First-principles data

We ran PBEsol on the ordered Si₀.₅Ge₀.₅C(110) surface [No. 123] (8.5 Å thick) (remark: doubtful) and found that its D(E) averaged from about 0.2 eV below to about 0.2 eV above E_F is 0.372 states/eV per atom.
We ran PBE on a (110)-oriented film of CoTi (with a thickness of about 8 Å) and found that its D(E) averaged from about 0.2 eV below to about 0.2 eV above E_F is 0.840 states/eV per atom, its spin polarization near the Fermi level is 21.22 % and its largest single-site spin moment (m_max) is 0.640 μB.
When the Th₃B₂C₃(110) surface [No. 10] (7.8 Å thick) is calculated with r2SCAN, the D(E) averaged from about 0.2 eV below to about 0.2 eV above E_F is 0.262 states/eV per atom.
When the CaC2-type lanthanum dicarbide(001) surface (13.1 Å thick) is calculated with PBEsol, the D(E) averaged from about 0.2 eV below to about 0.2 eV above E_F is 0.328 states/eV per atom.
We ran r²SCAN+SOC on the (001) surface of PaC2 [I4/mmm] (15.2 Å film) and found that its D(E) averaged from about 0.2 eV below to about 0.2 eV above E_F is 0.916 states/eV per atom.
When the (101) surface of ZnZr2 [I4/mmm] (6.3 Å film) is calculated with PBE, the D(E) averaged from about 0.2 eV below to about 0.2 eV above E_F is 1.293 states/eV per atom.
When the (010) surface of PtPdSi2 [Pmc21] (6.1 Å film) is calculated with PBEsol, the D(E) averaged from about 0.2 eV below to about 0.2 eV above E_F is 0.488 states/eV per atom.
When a (001)-oriented film of PdAu (slab thickness ca. 12 Å, Miller indices {111} in the underlying cubic lattice, Pt substitution at the outermost Pd positions) is calculated with revPBE, the D(E) averaged from about 0.2 eV below to about 0.2 eV above E_F is 0.843 states/eV per atom.